First-principles data

With DFT-r2SCAN, we obtain for Cd$_2$MgS$_2$Se (space group I-4m2) (+0.8% biaxial strain parallel to (001)) a length of lattice vector a of 4.211 Å, a lattice parameter c of 17.33 Å, a density of 4.239 g/cm^3, an average nearest-neighbor distance of 2.526 Å, a minimum distance from Mg to its nearest neighbors of 2.465 Å and a d$_{max}$ from Mg to its first coordination shell of 2.465 Å.
With DFT-r2SCAN, we obtain for GaSb (space group R-3m) a computed lowest direct bandgap of 0.318 eV. Experiment gives GaSb (cubic, F-43m) a band gap of 0.7 eV (300 K).
Calculations on TiPSe (space group Immm) with DFT-PBEsol yield a heat of formation of -1.06 eV atom⁻¹.
With HSE06+D3(BJ), we obtain for ordered InSe$_{0.75}$S$_{0.25}$ (space group R3m) (remark: without LO-TO splitting) a top zone-centre optical mode of 277 cm-1.
Calculations on AgLiS (space group F-43m) with DFT-r2SCAN (remark: doubtful: the cell is unstable against strain in DFT) yield a C$_{11}$ of 49.89 GPa, a C$_{12}$ of 64.06 GPa and a C$_{44}$ of -5.63 GPa.
Calculations on Lu$_3$YO$_8$ (space group Cm) with DFT-r2SCAN yield an average volume per atom of 12.3 Å³/atom.
With DFT-r2SCAN, we obtain for Tl$_2$Se$_5$ (space group I4/m) an average volume per atom of 29.3 Å³/atom.
With DFT-HSE06, we obtain for HgLi$_2$S$_2$ (space group I4/mmm) a density of 4.459 g/cm^3, an average nearest-neighbor distance of 2.421 Å, a length of lattice vector a of 3.702 Å, a lattice parameter c of 15.14 Å and a mean Li-site bond distance (CN = 5) of 2.630 Å.
Calculations on AgCu$_2$Ru (space group F-43m) with HSEsol yield an average volume per atom of 13.9 Å³/atom.
Calculations on ordered K$_{0.5}$Rb$_{0.5}$AgO$_2$ (space group Amm2) (under 2.5 GPa pressure) with r2SCAN0 yield a computed band-gap energy of 3.49 eV.
Calculations on RuW$_2$NbN$_4$ (space group P3m1) with AM05 yield a N(E) within ~0.2 eV of E$_F$ of 0.483 states/eV per atom.
Calculations on Zn$_2$GeTe$_4$ (space group I-42m) (under uniaxial strain of -1.5% in the [100] direction) with DFT-HSE06 (remark: without LO-TO splitting) yield a top zone-centre optical mode of 233 cm-1.